DFT results

crystal & symmetry & system & method & strain energy E_s [meV/atom] & average in-plane stress (σ_xx + σ_yy)/2 (tensile > 0) [GPa] \\
\hline
PbZrBa2O6 & #225 & biaxially strained by +1.5% in the (111) plane & DFT-r2SCAN & 5.264 & 3.895 \\